DFT results

- orthorhombic thorium phosphide (ThP₂) [Pnma]: r2SCAN volume 22.0 Å³/atom
- rhombohedral Hf₂Ta₂C₃S [R3m], non-spin-polarized: r2SCAN volume 13.0 Å³/atom
- tetragonal copper tantalum vanadium sulfide (Cu₆TaVS₈) [P-4m2]: HSE06 volume 21.0 Å³/atom
- orthorhombic cobalt nickel arsenide (CoNiAs) [Amm2]: r2SCAN volume 12.2 Å³/atom
- monoclinic rubidium zirconium telluride (Rb₂Zr₃Te₆) [C2/m]: r2SCAN+rVV10 volume 34.6 Å³/atom
- Tl4OTe [P21/m]: r2SCAN+rVV10 volume 30.2 Å³/atom
- monoclinic indium niobium sulfide (In₃₁NbS₃₂) [Cm]: r2SCAN volume 24.4 Å³/atom
- tetragonal Co₅Si₂B [I4/mcm]: r2SCAN volume 9.9 Å³/atom